Compound & Symmetry & Case & Method & Mean atomic volume [Å^3/atom] \\
\hline
Ba3N4O9Si6 & P3, trigonal & +3% (0001) biaxial strain & SevenNet-l3i5 (machine-learned potential) & 15.1 \\
InNi2O6Sb & R3, rhombohedral & +3% (0001) biaxial strain & GGA-PBEsol & 11.2 \\